DFT results

formula & space group & theory & remark & result \\
\hline
Br$_{5}$ClCsSbZn & P1, No. 1 & r2SCAN & doubtful & conduction-band effective mass 1.15 mₑ \\
C$_{2}$Ti$_{3}$ & R$\bar{3}$m, No. 166 & HISS+SOC & - & density of states within about 0.2 eV of the Fermi energy 0.439 states/eV per atom \\